## the reaction chd* → cyclo[CH2CHCHCHCHCH]* + H* on Ir(111) precovered with 1.9 (MeCp) per nm², 1.61 nm² cell, chd: 1,3-cyclohexadiene
r²SCAN+rVV10//rev-vdW-DF2 results
remark: the same calculation in rev-vdW-DF2 missed its lab check on clean surfaces' barriers
activation barrier from the adsorbed reactant: 0.62 eV

## Hf0.5Zr0.5O2/SiO2 on Si(001), O atom (bonded to 3 Zr at 2.06 to 2.35 Å; 2.5 Å from the defect's centre; 3.8 Å into the amorphous Hf0.5Zr0.5O2 from the SiO2/Hf0.5Zr0.5O2 interface nearest the channel's lower face) at an O vacancy (charge +2; 2.8 Å into the amorphous Hf0.5Zr0.5O2 from the SiO2/Hf0.5Zr0.5O2 interface nearest the channel's lower face) in a stack
r²SCAN ΔSCF on HSE06 geometries results
remark: atoms' shifts narrowly missed their lab check; one small model of the interface; atoms move off their sites; the defect has rebonded away from its first site; a final state kept from drawing electrons into an empty level; includes this model's interface dipole
core-level O 1s binding-energy shift (relative to the mean line inside the amorphous SiO2 on the channel's upper face without the defect): -1.47 eV

## H-terminated Si$_{0.5}$Ge$_{0.5}$(100)-(2×1) (one H per dimer atom) after addition of 3.3 HF per nm², recoil ejection of GeHSiF3 from the surface, kick along the outward normal to the group GeHSiF3 as a whole, which has 2 Ge-Ge bonds to the surface and whose Ge lies 3.13 Å below the highest atom, 1.22 nm² cell at 0 K, one trajectory after a recoil of 6.279 eV
r²SCAN molecular dynamics results
magnetic moment within the GeHSiF3's atomic spheres (at 19.3 fs): 0.00 μB
magnetic moment within the GeHSiF3's atomic spheres (at 40.3 fs): 0.00 μB
magnetic moment within the GeHSiF3's atomic spheres (at 64.3 fs): 0.00 μB
magnetic moment within the GeHSiF3's atomic spheres (at 95.8 fs): 0.02 μB
magnetic moment within the GeHSiF3's atomic spheres (at 143.8 fs): 0.26 μB
magnetic moment within the GeHSiF3's atomic spheres (at 224.8 fs): 0.00 μB

## parallel bilayer of H-WTe2 on HfS2 with its upper layer shifted 5/12 of the cell's long diagonal from AbC CaC stacking, sites lettered from the bottom, anions in capitals, strained to a common lattice, AbC AbA is at 1/3
r²SCAN+rVV10 results
remark: not checked against measurements; rough, as the gap is nearly or fully closed
energy relative to AbC AbA stacking: 9.20 meV per unit cell
interlayer spacing between the facing atomic planes: 3.352 Å
electrostatic potential step (vacuum above minus below): 282.8 mV

## amorphous HfO2 with 6.7 OH per nm², band of the O-H stretch of weakly hydrogen-bonded OH bonded to two Hf (the lower in wavenumber of 2 such; one mode per cell) at the reacting site after the step O-H* + HfCl4 → O-HfCl3* + HCl, 1.2 nm² cell
PBEsol results
remark: not checked against measurements; one small patch, and a learned potential made the glass; the product may have lower forms
infrared intensity (per cell, field normal to the surface): 100 km/mol

## a-In-Zn-O (cation ratio In:Zn = 5:1), O atom (bonded to 1 In and 3 Zn; 3.18 Å from the defect) at interstitial H (charge -1; as a hydroxyl; nearest metals Zn at 2.4 Å, Zn at 2.4 Å, Zn at 2.5 Å, In at 2.5 Å and In at 3.1 Å)
LAK on r²SCAN geometries results
remark: such values missed their lab check; a learned potential made the glass; metals trap two of the electrons, and in HSE06 such forms are almost never as stable as charge +1; includes a lasting rearrangement of the glass
quadrupole coupling C_Q of ¹⁷O: -1.60 MHz

## α-quartz SiO2(10-10) with 7.6 vicinal silanols per nm², etch step (*O)Si(OH)3 + H2O(g) → *OH + Si(OH)4(g) (H2O breaking the last Si-O back bond, with a neighbouring group of the surface as the proton's relay; once the site has reacted with 2 H2O), 1.31 nm² cell
transition-state theory on HSE06-D3(BJ)//r²SCAN+rVV10 with a CCSD(T) cluster correction results
remark: r2SCAN+rVV10 missed its lab check on barriers
log10 of the rate of crossing the barrier in s⁻¹ (from the gas at 1 Torr, per free site, 25 °C): -22.6
log10 of the rate of crossing the barrier in s⁻¹ (from the gas at 1 Torr, per free site, 250 °C): -12.4
log10 of the rate of crossing the barrier in s⁻¹ (from the gas at 1 Torr, per free site, 600 °C): -6.9
log10 of the rate constant of crossing the barrier in s⁻¹ (from the adsorbed state, 25 °C): -22.4
log10 of the rate constant of crossing the barrier in s⁻¹ (from the adsorbed state, 250 °C): -7.4
log10 of the rate constant of crossing the barrier in s⁻¹ (from the adsorbed state, 600 °C): 0.5

## first transition structure for solution-phase (water) oxidation of the Cd–Te linkage of Cd(OH)(H$_{2}$O)$_{2}$–TeH, a cluster model of CdTe, by H$_{2}$O$_{2}$, 3 further explicit waters, etchant at 1 mol/L, multistep oxidation; at this point: Te-O forms, O-O breaks and H transfer
ωB97M-V/SMD//B3LYP-D4 results
remark: probably too high, as this functional overestimates saddles with a long O-O bond
Cd-Te Wiberg bond order (bond to the leaving group): 0.48
intrinsic atomic orbital charge on the central Cd: 1.41 e
intrinsic atomic orbital charge on the leaving Te: -0.39 e